Computed values

bare Mo(110), surface Mo atom (bonded to H and 10 Mo, and to S of the adsorbate; 0.1 Å above the adsorbate-free surface's top heavy atom) beside reacted MeSH (split into CH3S (on Mo) and H (on Mo)), coverage 0.89 per nm² by RPBE ΔSCF on r²SCAN+rVV10 geometries (remark: its lab check passed, but had no case like this; other products may be lower) => Mo 3d5/2 binding energy (referenced to the Fermi level, calibrated to one measured line) 227.81 eV, Mo 3d5/2 binding energy shift relative to the substrate peak -0.09 eV